First-principles data

When Sn2Nb5Ge (space group I4/mcm, #140) is calculated with r2SCAN, the absorptive part ε2 of the interband dielectric function averaged from 800 to 2500 nm is 42. We ran r2SCAN on SnNi2Ti2Sb (space group I-42d, #122) and found that its absorptive part ε2 of the interband dielectric function averaged from 800 to 2500 nm is 3.8. We ran r2SCAN on Au2Ag3Pd4 (space group C2/m, #12) and found that its absorptive part ε2 of the interband dielectric function averaged from 800 to 2500 nm is 29. We ran r2SCAN on Ce6B2C3Br3 (space group P2/m, #10) and found that its absorptive part ε2 of the interband dielectric function averaged from 800 to 2500 nm is 15. When GaNi3Ge3 (space group R-3, #148) is calculated with r2SCAN, the absorptive part ε2 of the interband dielectric function averaged from 800 to 2500 nm is 24. When AuRh4Ti3 (space group P4/mmm, #123) is calculated with r2SCAN, the absorptive part ε2 of the interband dielectric function averaged from 800 to 2500 nm is 37. When Sc6As2TeS3 (space group C2/m, #12) is calculated with r2SCAN, the absorptive part ε2 of the interband dielectric function averaged from 800 to 2500 nm is 16. When Sn4PdRh3 (space group Pm, #6) is calculated with r2SCAN, the absorptive part ε2 of the interband dielectric function averaged from 800 to 2500 nm is 23. When Al3OsU2 (space group P63/mmc, #194) is calculated with r2SCAN, the absorptive part ε2 of the interband dielectric function averaged from 800 to 2500 nm is 35. We ran r2SCAN on La2Rh4Bi3 (space group Cmce) and found that its absorptive part ε2 of the interband dielectric function averaged from 800 to 2500 nm is 37. We ran r2SCAN on Y2RhIrGa2 (space group Pmc21) and found that its absorptive part ε2 of the interband dielectric function averaged from 800 to 2500 nm is 29. We ran r2SCAN on Ir2PaCa2 (space group C2/c, #15) and found that its absorptive part ε2 of the interband dielectric function averaged from 800 to 2500 nm is 27.